At the rev-vdW-DF2 with spin-orbit coupling level, a 5-layer stack of BN in Ab Bc Ca Ac Ba stacking (sites lettered from the bottom, anions in capitals) (remark: not checked against measurements) shows a ⟨φ⟩_2 − ⟨φ⟩_1 (layer averages of the electrostatic potential at the atoms, numbered from the lowest layer) of 162.8 mV, a ⟨φ⟩_3 − ⟨φ⟩_2 (layer averages of the electrostatic potential at the atoms, numbered from the lowest layer) of 141.0 mV, a ⟨φ⟩_4 − ⟨φ⟩_3 (layer averages of the electrostatic potential at the atoms, numbered from the lowest layer) of -1.5 mV and a ⟨φ⟩_5 − ⟨φ⟩_4 (layer averages of the electrostatic potential at the atoms, numbered from the lowest layer) of -160.8 mV. At the HSE06 on r2SCAN+rVV10 geometries level, a 5-layer stack of WS2 in AbA BcB CaC AbA BaB stacking (sites lettered from the bottom, anions in capitals) (remark: not checked against measurements) shows a ⟨φ⟩_2 − ⟨φ⟩_1 (layer averages of the electrostatic potential at the atoms, numbered from the lowest layer) of -41.9 mV, a ⟨φ⟩_3 − ⟨φ⟩_2 (layer averages of the electrostatic potential at the atoms, numbered from the lowest layer) of -49.5 mV, a ⟨φ⟩_4 − ⟨φ⟩_3 (layer averages of the electrostatic potential at the atoms, numbered from the lowest layer) of -50.1 mV and a ⟨φ⟩_5 − ⟨φ⟩_4 (layer averages of the electrostatic potential at the atoms, numbered from the lowest layer) of -6.8 mV. At the rev-vdW-DF2 level, a 5-layer stack of MoS2 in AbA BcB CaC AbA CaC stacking (sites lettered from the bottom, anions in capitals) (remark: not checked against measurements) shows a ⟨φ⟩_2 − ⟨φ⟩_1 (layer averages of the electrostatic potential at the atoms, numbered from the lowest layer) of -52.9 mV, a ⟨φ⟩_3 − ⟨φ⟩_2 (layer averages of the electrostatic potential at the atoms, numbered from the lowest layer) of -63.0 mV, a ⟨φ⟩_4 − ⟨φ⟩_3 (layer averages of the electrostatic potential at the atoms, numbered from the lowest layer) of -61.5 mV and a ⟨φ⟩_5 − ⟨φ⟩_4 (layer averages of the electrostatic potential at the atoms, numbered from the lowest layer) of 51.1 mV. At the rev-vdW-DF2 with spin-orbit coupling level, 3-layer WSe2 with AbA BcB CbC stacking (sites lettered from the bottom, anions in capitals) (remark: not checked against measurements) shows a ⟨φ⟩_2 − ⟨φ⟩_1 (layer averages of the electrostatic potential at the atoms, numbered from the lowest layer) of -41.8 mV and a ⟨φ⟩_3 − ⟨φ⟩_2 (layer averages of the electrostatic potential at the atoms, numbered from the lowest layer) of -10.6 mV.